Simulation summary

| Compound | Space group | Case | Functional | Remark | Result |
|---|---|---|---|---|---|
| CsLiWO4 (lithium cesium tungstate) | F-43m | - | GW (G0W0 from PBE) | - | calculated band gap 6.42 eV |
| Ge4P2BrCl | - | sheet, +3% uniaxial strain in its plane, at right angles to a shortest lattice vector | PBEsol | doubtful | ionization energy 5.43 eV |
| ordered Ru2Ge0.5Si0.5 | P-6m2 | - | PBE | - | density of states within about 0.2 eV of the Fermi level 1.297 states/eV per atom; spin polarisation near the Fermi level -33.33 %; largest spin moment on one atom 0.680 μB |
| Cs2Pb2Cl3Br3 | P-4m2 | at 1 GPa | PBEsol | - | lattice constant a 5.672 Å; lattice constant c 11.37 Å; density 4.660 g/cm³; mean distance to the nearest neighbour 3.047 Å; shortest distance from Cl to its first shell of neighbours 2.761 Å; longest distance from Cl to its first shell of neighbours 2.837 Å |